Calculated properties

Formula & Case & Functional & Remark & Al 2p BE (vs. E_F, calibrated to one measured line) [eV] \\
\hline
a-HfO2 between two TaN(001) contacts (4.8 extra O/nm²) & added Al atom (bonded to 1 O at 1.78 Å and 4 N at 1.93 to 2.23 Å; in the electrode's outer plane) at Al on Ta's site (in the electrode's outer plane) in a stack & r²SCAN ΔSCF & atoms' shifts narrowly missed their lab check; one small model of the interface; the stack has a lower, rebuilt form; the oxide's binding energies are probably too high & 74.72 \\